compound, space group, functional, remark, result
orthorhombic Fe3Ga2Ni3, "Fmmm, orthorhombic", r2SCAN, doubtful: the cell and its end members may not have kept one structure, mixing enthalpy with respect to Pm-3m Fe3Ga and Pm-3m Ni3Ga 33.11 meV/atom
TiV2SnS8, P2/m, PBEsol+DMFT, -, largest long-lived d-shell local moment in the paramagnetic state 0.810 Bohr magnetons; highest instantaneous on-site magnetic moment of the d electrons 1.892 Bohr magnetons; quasiparticle mass enhancement 1.709